The band of the Ga-N stretch of N bonded to three Ga and Hf (mixed with the antisymmetric Hf-N stretch of N bonded to three Ga and Hf; symmetric Ga-N stretch of N bonded to three Ga and Hf; the lower in wavenumber of 2 such; one mode per cell) at the reacting site after the step HfCl4 → HfCl3* + Cl* on bare GaN(101̄0) (cell area 1.0 nm²) was studied in rev-vdW-DF2 (remark: not checked against measurements; the product may have lower forms), where its per-cell infrared absorption intensity for light polarized normal to the surface equals 0.9 km/mol.
Within DFT-HSE06, O_i point defect near the interface of a-HfO₂ on a-InGaZn₄O₇ (within amorphous InGaZn₄O₇, 1.0 Å off interface 2, attached to 2 O in charge state q = +2, to 2 Hf and 1 Zn in charge state q = -2) (remark: one site in one model; a metastable level; the glass itself may hold the carrier; the defect moves or rebonds away from this site; this method missed its lab check) is found to have a (+1/0) charge transition level above the VBM of amorphous InGaZn₄O₇ of 0.64 eV, a trap level (+1/0) below EC of a-InGaZn₄O₇ of 1.83 eV, a (+1/0) charge transition level above the VBM of amorphous HfO₂ of 0.66 eV and a trap level (+1/0) below EC of a-HfO₂ of 4.89 eV.
A surface Zr atom (bonded to 6 O, and to S of the adsorbate; 1.6 Å below the adsorbate-free surface's top heavy atom) beside intact adsorbed HexSH on hydroxyl-covered monoclinic ZrO₂(1̄11) with a bridging OH density of 4.5 × 10¹⁴ cm⁻² (surface coverage 0.75 nm⁻²) was studied in PBEsol ΔSCF on r2SCAN+rVV10 geometries (remark: its lab check passed, but had no case like this; its calibration, in a metal, may not carry over; at best metastable, as a reacted form is lower; less sure for a transition metal in a compound), where its Zr 3d5/2 BE (vs. E_vac of the adsorbate-free surface, one-point calibration to experiment) equals 185.51 eV.
H_i in a-Ga-Zn-O (Ga:Zn = 1:1) (162-atom cell, configuration 7, Fermi energy at the conduction band edge, ½H₂ reference) was studied in HISS (remark: a learned potential made the glass; the activation energy is too high, to judge by measurements), where its E_form,min + E_mig (long-range), charge +1 equals 1.22 eV.
A vacancy–lithium defect pair (V_O–Li_Zn) in wurtzite ZnO (charge 0, spin 1/2, about Cs symmetry, nucleus: O with 4 Zn at 1.93 to 1.99 Å, 4.56 Å from the atom with the most spin) was studied in DFT-HSE06 (remark: this charge is never the stable one), where its ¹⁷O isotropic hyperfine coupling constant equals -14.3 MHz, its anisotropic ¹⁷O hyperfine coupling constant b (A∥ = a + 2b) equals -2.75 MHz, its ¹⁷O quadrupole coupling constant equals -0.97 MHz, its EFG asymmetry (Vxx − Vyy)/Vzz equals 0.31, its N↑ − N↓ in the atom's Voronoi cell equals 0.018 electrons and its s-orbital spin population in the atom's PAW sphere equals 0.002 electrons.
Within r2SCAN on r2SCAN+rVV10 geometries, one H2 molecule in amorphous-phase Zr₂Al₂O₇ (at one cell's bottleneck, in a ring of 2 Al, 3 Zr and 5 O atoms, centred 1.23 Å from the nearest atom of the undisturbed glass, closest contact H to O 1.71 Å) (remark: not checked against measurements; a learned potential made the glass; bonds of the glass change; for the intact gas, which may also react with the glass; one of the path's saddles is unconfirmed, so the barrier may be too low; a lower path may be missing) is found to have an activation energy for permeation, from the gas phase to the top of the easiest path through the glass of 2.35 eV and an energy barrier for diffusion along the easiest path through the glass (highest point minus lowest-energy site) of 1.86 eV.
Within DFT-HSE06, a scandium–beryllium defect pair (Sc_Al–Be_Al) in wurtzite AlN (charge 0, spin 1/2, about C1 symmetry, nucleus: Sc with 4 N at 2.04 to 2.08 Å, part of the defect, 3.78 Å from the atom with the most spin) (remark: transition-metal guests' couplings missed their lab check) is found to have a ⁴⁵Sc principal hyperfine coupling constant (smallest in magnitude) of -0.61 MHz, an intermediate-magnitude principal value of the ⁴⁵Sc hyperfine tensor of 0.65 MHz, a largest-magnitude principal value of the ⁴⁵Sc hyperfine tensor of -0.67 MHz and a core contribution to the ⁴⁵Sc Fermi contact term of 0.08 MHz.
Al on Zr's site next to C on O's site in HfZrO4 (space group Pc) (polar orthorhombic phase, Hf and Zr in alternate (001) planes, charge 0, spin 1/2, on the O site with 1 Hf and 2 Zr at a mean 2.11 Å, about C1 symmetry, nucleus: O with 1 Zr at 2.03 Å and 2 Hf at 2.04 to 2.12 Å, 3.07 Å from the atom with the most spin) was studied in r2SCAN on HSE06 geometries, where its N↑ − N↓ in the atom's Voronoi cell equals 0.016 electrons.
CH₂CCHC(CH₂)OH* dissociation to CH₂CCHC(CH₂)O* and H* on NiSi(010) with mixed Ni/Si termination (indexed with b < a < c) was studied in harmonic transition-state theory on rev-vdW-DF2 (remark: this method missed its lab check on barriers), where its log10 of the forward rate constant in s⁻¹ at 200 °C equals 8.2, its log10 of the forward rate constant in s⁻¹ at 300 °C equals 8.9, its log10 of the forward rate constant in s⁻¹ at 400 °C equals 9.5, its log10 of the reverse rate coefficient in s⁻¹ per surface site at 300 °C, for unit coverages of the reacting species equals 1.6 and its log10 of the reactive uptake coefficient per gas-surface collision at T = 300 °C equals 0.0.
the gas-phase dissociative ionization e⁻ + AsH(NEt2)2 → As(NEt2)2⁺ + H + 2 e⁻ was studied in PBE0-D3(BJ)//ωB97X-D3(BJ) (remark: not checked against measurements), where its thermochemical threshold at 0 K equals 8.36 eV.
Within DFT-r2SCAN, O migration in bulk Ir (remark: this method missed its lab check) is found to have an Ea (diffusion, incl. any defect formation) of 2.86 eV.
Within r2SCAN ΔSCF on HSE06 geometries, a Zn atom (bonded to 4 O at 1.88 to 2.13 Å; 3.4 Å from the defect's centre; 4.0 Å into the amorphous InGaZn4O7 from the interface) at N on O's site with added H (charge +5; spin moment 1 μB; 6.7 Å into the amorphous InGaZn4O7 from the interface) in a stack of amorphous Al2O3 on amorphous InGaZn4O7 (remark: atoms' shifts narrowly missed their lab check; one small model of the interface; the mean of any spin-split line; includes a wider rearrangement of the stack; an unsure alignment; atoms move off their sites) is found to have a defect-induced shift in the Zn 2p binding energy of the same atom of 1.48 eV.
an O vacancy near the interface of HfO₂/SiO₂ on Si(110) (0.9 Å into the amorphous HfO2 from interface 2, the first interface of SiO2 with HfO2, total charge +1, reaction: H in the O vacancy → the vacancy + H on a nearby anion) was studied in HISS (remark: one path at one site in one model; the products have a lower arrangement; not checked against measurements), where its reverse barrier equals 1.54 eV and its reaction energy, ΔE equals 1.84 eV.
Within HISS, a tin–lithium defect pair (Sn_Ga–Li_Zn) in InGaZnO₄ (space group P2/m) (ordered cation arrangement, net magnetization 1 μB (q = +1), 0 μB (q = 0)) (remark: from an extrapolated curve; such values missed their lab check) is found to have a Franck–Condon shift dFC in charge state +1, from the geometry of charge state 0 of 1.21 eV and a Huang-Rhys parameter for charge state +1, from the relaxed geometry of charge state 0 of 35.
Within ωB97X-D3(BJ), the product complex of the gas-phase oxygen transfer IrCp + N2O → IrOCp + N2 (triplet) is found to have an interatomic distance R(N-O) for the bond cleaved during the reaction of 3.57 angstrom, a Mayer bond order of the N–O bond broken in the reaction of 0.02, a distance between the Ir and O atoms that become bonded in the reaction of 1.82 angstrom and a Mayer bond order of the Ir–O bond formed in the reaction of 1.44.
A gallium atom occupying a silicon lattice site (Ga_Si) in beta-SiC (spin state with total moment 1 μB for defect charge 0 and 0 μB for defect charge -1) was studied in DFT-HSE06 (remark: such barriers missed their lab check, and real ones can be far lower), where its classical barrier to electron trapping by the defect in charge state 0, from configuration-coordinate curves equals 1.07 eV.
The etch step (*O)SiF2(CH3) + HF(g) + H2O(g) → *OH + H2O(g) + SiF3(CH3)(g) (HF breaking the last Si-O back bond, with H2O as the proton's relay) on α-cristobalite SiO₂(101) surface with 4.9 single silanols/nm² (1.63 nm² surface cell) was studied in HSE06-D3(BJ)//r2SCAN+rVV10 with a CCSD(T) cluster correction (remark: not checked against measurements), where its energy of co-adsorption of both molecules prior to reaction (exothermic negative) equals -1.24 eV, its ΔE (separated reactants → separated products) equals 0.06 eV, its ΔE_rxn from isolated reactants to adsorbed products (before desorption) equals -0.93 eV and its energy cost of releasing both volatile products from the surface into the gas phase equals 0.99 eV.
Within rev-vdW-DF2, H₂O(ads) on C₆H₆-precovered Mo(321) with a C₆H₆ areal density of 1.2 × 10^14 cm⁻² (surface cell area 1.67 nm²) (remark: this method missed its lab check on clean surfaces) is found to have a surface binding energy of the adsorbate, Eb (negative if bound) of -0.90 eV.
A Ga atom (bonded to 4 O; 2.84 Å from the defect) at an O vacancy holding one H (charge +1; as H on metal; the missing O was bonded to 2 In and 1 Ga; nearest metals In at 1.8 Å, In at 2.2 Å, Ga at 2.8 Å, In at 3.2 Å and In at 3.6 Å) in In-Ga-Zn oxide (amorphous, 10:1:1 metal atomic ratio) was studied in LAK on r2SCAN geometries (remark: such values missed their lab check; a learned potential made the glass), where its ⁷¹Ga quadrupole coupling constant (C_Q) equals 19.4 MHz.
An O atom (bonded to 1 In and 3 Zn; 3.62 Å from the defect) at an O vacancy with one H 2.7 Å away (charge -1; as H on metal; the missing O was bonded to 4 Zn; the metals nearest to the vacant site are Zn at 1.6 Å, Zn at 1.7 Å, Zn at 1.7 Å, Zn at 2.8 Å and Zn at 3.1 Å) in amorphous indium zinc oxide with an atomic In:Zn ratio of 1:5 was studied in DFT-r2SCAN (remark: such values missed their lab check; a learned potential made the glass; metals trap two of the electrons, and in HSE06 such forms are almost never as stable as charge +1), where its C_Q (e²qQ/h) of ¹⁷O equals -2.59 MHz and its electric-field-gradient (EFG) asymmetry η equals 0.58.
the gas-phase oxidative addition Ru(Me-amd)2(CO) + CH4 → RuH(Me-amd)2(CH3)(CO) (Me-amd: N,N'-dimethylacetamidinate) was studied in ωB97M-V//ωB97X-D3(BJ), where its Eckart tunnelling correction κ for the highest-energy TS at 100 °C equals 1, its Eckart tunnelling correction κ for the highest-energy TS at 200 °C equals 1, its Eckart tunnelling correction κ for the highest-energy TS at 300 °C equals 1 and its Eckart tunnelling correction κ for the highest-energy TS at 400 °C equals 1.
A germanium atom occupying an yttrium lattice site (Ge_Y) in cubic Y₂O₃ (space group Ia3̄) (Y site with O coordination number 6 and average bond distance 2.28 Å, supercell moment 0 μB for charge +1, 1 μB for charge 0) was studied in DFT-HSE06 (remark: one charge is never the lowest (negative U); one vibration describes it poorly; from an extrapolated curve; such values missed their lab check), where its Huang-Rhys parameter for charge state 0, from the relaxed geometry of charge state +1 equals 61.
Within r2SCAN with half a core hole, an O atom (of a hydroxyl; neighbours Ga at 1.90 Å (which has 4 O), Zn at 2.08 Å (4 O), Zn at 2.26 Å (5 O); H at 1.012 Å; 1.01 Å from the defect) at interstitial H (charge +1; as a hydroxyl; nearest metals Ga at 2.4 Å, Zn at 2.4 Å, Zn at 2.5 Å, Ga at 2.6 Å and Zn at 2.7 Å) in amorphous Ga-Zn oxide (Ga:Zn = 1:5) (remark: such values missed their lab check; a learned potential made the glass) is found to have a chemical shift of the O K absorption edge onset vs. the same atom with the defect absent of 1.94 eV and a shift of the intensity-weighted mean energy of the O K-edge absorption vs. the same atom with the defect absent of 1.45 eV.
Within RPBE, In-segregated Ru(0001)/α-quartz SiO₂(0001) coincidence interface, O-terminated (Γ = 1/0.82 atoms/nm², 13:4 interface supercell, twisted by 13.9°, SiO₂ lattice strained -0.9% and -0.9%) (remark: not checked against measurements; an idealized interface, with no sites tried inside the SiO2) is found to have an energy change on moving the solute from a substitutional site in bulk Ru to the most stable segregation site of -1.55 eV.
Within r2SCAN with HSE06 band edges, Ce on Al's site in rhombohedral LaAlO3 (space group R-3c) (remark: a further charge may be stable; not checked against measurements) is found to have a most positive stable charge state of 1 e and a lowest stable charge state of 0.00 e.
The reaction SiH4(g) → SiH3* + H* (dissociative adsorption; SiH3 goes to the Ge atom and H to the B atom) at the two atoms of one dimer (bare Ge and bare B) on clean Ge(001)-2×1 (2.56 nm² cell) was studied in HSE06-D3(BJ)//r2SCAN+rVV10 (remark: not checked against measurements), where its overall reaction energy, from the separated reactants to the product equals -1.89 eV.
Within DFT-HSE06, La on Hf's site next to S on O's site in monoclinic HfO2 (space group P21/c) (charge 0, spin 1/2, on the O site with 3 Hf at a mean 2.08 Å, about C1 symmetry, nucleus: Hf with 6 O at 2.05 to 2.20 Å and 1 S at 2.49 Å, 2.49 Å from the atom with the most spin) (remark: this charge is never the stable one; the isotropic part lacks core polarization) is found to have a ¹⁷⁷Hf principal hyperfine coupling constant (smallest in magnitude) of -10.7 MHz, a ¹⁷⁷Hf HFC principal value Aii (second largest in magnitude) of -11.7 MHz and a ¹⁷⁷Hf principal hyperfine coupling constant (largest in magnitude) of -13.1 MHz.
A cobalt interstitial defect (Coᵢ) in Aurivillius-phase SrBi₂Ta₂O₉ (space group Cmc2₁) was studied in DFT-HSE06 (remark: a lower state may be missing; this method missed its lab check on levels), where its zero-phonon line for electron capture in charge state +3 equals 2.03 eV, its relaxation energy for electron capture in charge state +3 equals 1.38 eV, its mean phonon energy Eph for capture of an electron by the +3 charge state equals 65 meV and its classical NMP barrier (e⁻ capture, initial charge state +3) equals 0.08 eV.
Within DFT-r2SCAN, amorphous Ru₅₀Ti₅₀ with one Ru atom replaced by Ga (mean of the per-site values) (remark: not checked against measurements; a learned potential made the glass; sites were chosen for an easy hop of the host's atom) is found to have a defect-pair binding energy with a neighbouring V_Ru (positive: attractive, negative: repulsive) of -0.07 eV and an Em into a neighbouring V_Ru of 0.51 eV.
A surface O atom (bonded to H and 2 La, and to Zr of the adsorbate; level with the adsorbate-free surface's top heavy atom) beside the adsorbed product of the step O-H* + O-Zr(NEtMe)3* → (O)2Zr(NEtMe)2* + HNEtMe (earlier: Zr(NEtMe)4 binds at O-H and loses NEtMe as HNEtMe) on hydroxylated hexagonal La₂O₃(0001) (10.0 OH/nm²) (surface coverage 0.83 nm⁻²) was studied in r2SCAN+rVV10 (remark: one of several forms of this termination; the surface is metastable, as it has a lower form; the product may have lower forms), where its oxygen–hydrogen bond length equals 0.96 angstrom, its O-La bond length (min) equals 2.53 angstrom, its max. O-La bond distance equals 2.56 angstrom and its surface–adsorbate O–Zr bond length equals 2.26 angstrom.
Within rev-vdW-DF2, substitutional Ir at the Al site 4.3 Å below the Al/Rh-terminated RhAl(110) surface (remark: this method missed its lab check on pure metals) is found to have a substitution energy of Ir for Al relative to bulk Ir and bulk Al of 3.66 eV.
the gas-phase protolysis Ti(CH3CH(CH3)O)4 + HCl → Ti(CH3CH(CH3)O)3Cl + CH3CH(CH3)OH was studied in ωB97M-V//ωB97X-D3(BJ), where its Eckart tunnelling correction κ for the highest-energy TS at 100 °C equals 1, its Eckart tunnelling correction κ for the highest-energy TS at 200 °C equals 1, its Eckart tunnelling correction κ for the highest-energy TS at 300 °C equals 1 and its Eckart tunnelling correction κ for the highest-energy TS at 400 °C equals 1.